gaseous Rh(hfac), name: (hexafluoroacetylacetonato)rhodium by ωB97M-V//ωB97X-D3(BJ) (remark: not checked against measurements; a ground state's spin is unsure; spin-contaminated) -> EA (adiabatic) 1.54 eV
corundum-type gallium sesquioxide, substitutional Ta impurity at the Ga site (Ta(Ga)), μi = μi(pure element) for every species by r2SCAN with HSE06 band edges (remark: not checked against measurements) -> ΔHf (EF = E_VBM + Eg/2) -3.78 eV, favoured charge state with the Fermi energy at the middle of the band gap 2 e
P–Os pair (neutral atoms, isolated), lowest state identified, atoms colliding head-on, vs. initial relative kinetic energy by scalar-relativistic PBE0 (remark: not checked against measurements; lacks spin-orbit coupling, which matters here) -> classical turning point at 1 eV 1.622 angstrom, classical turning point at 3 eV 1.571 angstrom, classical turning point at 10 eV 1.455 angstrom, classical turning point at 30 eV 1.280 angstrom, classical turning point at 100 eV 1.038 angstrom, classical turning point at 300 eV 0.811 angstrom
hydroxylated α-Al2O3(0001) slab bearing 15.3 bridging OH per square nanometer of surface, band of the bend of OH bonded to two Al (the 2nd highest in wavenumber of 3 such; 2 modes per cell) at the reacting site before the step O-H* + O-HfCl3* → (O)2HfCl2* + HCl (earlier: HfCl4 binds at O-H and loses Cl as HCl), cell covering 1.4 square nanometres by GGA-PBEsol (remark: not checked against measurements) -> IR band intensity per simulation cell (electric field along the surface normal) 49 km/mol
clean Cu(111) surface, tricarbonyl(trimethylenemethane)ruthenium adsorbed on a full inhibitor layer of butylamine (bound by BuNH2 → C4H10N* + ½ H2; 6.1 per nm²), 1.48 nm² periodic slab, gas held at 10 Pa by transition-state theory on rev-vdW-DF2//r2SCAN+rVV10 (remark: not checked against measurements; with estimated vibrations) -> base-10 logarithm of the equilibrium fractional coverage of the intact adsorbate at 250 °C, without reactions -12.1
reaction of adsorbed MoO2Cl2 with adsorbed H to give adsorbed MoO2Cl and adsorbed HCl on Mo(110) pre-covered with 5.3 H atoms per nm², 1.12 nm² of surface per periodic cell by harmonic transition-state theory on rev-vdW-DF2 (remark: this method missed its lab check on clean surfaces' barriers; it may split as it lands; only an estimate, as no saddle converged; may be too fast, as any rise to the separated fragments isn't counted) -> log10 of the forward rate constant in site⁻¹ s⁻¹ at 200 °C and unit coverages -16.0, log10 of the forward rate constant in site⁻¹ s⁻¹ at 300 °C and unit coverages -10.5, log10 of the forward rate constant in site⁻¹ s⁻¹ at 400 °C and unit coverages -6.6
gas-phase reaction YCp3(py) → YCp3 + pyridine, py: pyridine by ωB97M(2)//PBE0-D3(BJ) (remark: not checked against measurements) -> bond dissociation enthalpy (BDE) at 298 K 76.0 kJ/mol
monoclinic indium gallium zinc oxide (InGaZnO4) (space group P2/m), Ga-on-Zn antisite neighboring a substitutional N impurity at the O site (Ga(Zn)–N(O)), Ga and Zn ordered in rows, charge +1, spin 1/2, on the O site with 2 Ga and 2 Zn at a mean 2.03 Å, about Cs symmetry, nucleus: O with 2 Ga at 1.89 to 2.17 Å and 2 Zn at 1.96 to 1.99 Å, 2.79 Å from the atom with the most spin, mean of 2 alike by PBEsol on HSE06 geometries -> ¹⁷O hyperfine coupling (Axx + Ayy + Azz)/3 -8.43 MHz, ¹⁷O anisotropic hfi parameter (A∥ − a)/2 -6.72 MHz, net unpaired spin inside the atomic Voronoi polyhedron 0.039 electrons
the gas-phase dissociative ionization e⁻ + PtF3 → PtF2 + F⁺ + 2 e⁻ by B2GP-PLYP-D3(BJ)//ωB97X-D3(BJ) (remark: not checked against measurements) -> thermodynamic threshold energy at 0 K 19.56 eV
bare Ru(0001), bis(ethylcyclopentadienyl)ruthenium adsorbed on a full inhibitor layer of HCOOH (bound by HCOOH → CHO2* + ½ H2; 7.6 per nm²), less one molecule per cell,, 1.57 nm² cell by r2SCAN+rVV10 -> shortest hydrogen–oxygen distance, from the molecule to an inhibitor 2.34 angstrom, height of the precursor Ru atom above the topmost heavy atom of the undisturbed layer 3.4 angstrom, sum of the Bader net atomic charges over the adsorbed molecule 0.01 e
an isolated pair of neutral Ti and Ag atoms, lowest electronic state found, spin-unrestricted by scalar-relativistic r2SCAN -> net number of unpaired spins at a separation of 1.2 Å 3, net number of unpaired spins at a separation of 1.3 Å 3, net number of unpaired spins at a separation of 1.4 Å 3, net number of unpaired spins at a separation of 1.5 Å 3, net number of unpaired spins at a separation of 1.6 Å 3, net number of unpaired spins at a separation of 1.8 Å 3
MoSi2 (space group I4/mmm), free-standing 0.44 nm diameter [001] nanowire, 9 atoms per repeat, as Mo3Si6 by r²SCAN -> fractional coordination loss 1 − ⟨Z⟩/Z_bulk of the ideal cut (neighbors within 3.13 Å) 53 %, undercoordinated atom fraction (as cut, before relaxation) 100 %
non-crystalline In–Ga–Zn oxide with [In]:[Ga]:[Zn] = 4:1:1, In atom (neighbours O at 2.04, 2.07, 2.12, 2.17 and 2.18 Å; nearest metal Zn at 2.98 Å; 2.54 Å from the defect) at interstitial H (charge +1; as a hydroxyl; nearest metals Ga at 2.5 Å, In at 2.5 Å, In at 2.5 Å, Zn at 2.7 Å and In at 3.3 Å) by r²SCAN (remark: not checked against measurements; a learned potential made the glass; without the cell's charged background, about 0.2 eV higher per unit of positive charge; with the core hole its sign may differ) -> In 1s binding energy shift without final-state effects, relative to the In average in the defect-free film 0.26 eV, initial-state In 1s core-level shift (CLS) from the same atom's binding energy in the pristine structure 0.44 eV
the gas-phase reaction Al(Me-amd)I2 → Al(CH3)I2 + CH3NCNCH3, Me-amd: N,N'-dimethylacetamidinate by transition-state theory on PBE0-D3(BJ) with Lindemann falloff (remark: the same calculation in ωB97M-V missed its lab check on main-group rates; the saddle lies below the separated products; a bond opens before this saddle, over an unknown barrier) -> upper bound on the rate constant as log10(k/s⁻¹), 300 °C, 100 Pa N2 -9.5
one Ir adatom on free-standing monolayer 1H-MoS2 with a pore made by emptying the three S columns around one ring by r2SCAN+rVV10 (remark: this method missed its lab check) -> binding energy at the global-minimum site with respect to the free atom, positive if bound 7.00 eV, adsorption energy at the most stable site relative to bulk Ir, negative if more stable than the bulk 0.58 eV, energy at the most stable site relative to an adatom on the pristine sheet -3.80 eV
the gas-phase reaction Ru(dmbd)(CO)2 + cyclo[NHSiH2NHSiH2] → RuH(cyclo[NSiH2NHSiH2])(dmbd)(CO)2, second reactant: a molecular model of a silazane ring of two Si; surface modeled: silicon nitride; dmbd: 2,3-dimethylbutadiene by ωB97M-V//ωB97X-D3(BJ) (remark: not checked against measurements; a structure keeps a stray imaginary mode; part of the path wasn't followed, so the barrier may be higher) -> enthalpic barrier at 298 K from infinitely separated reactants along the singlet reaction path 55.8 kJ/mol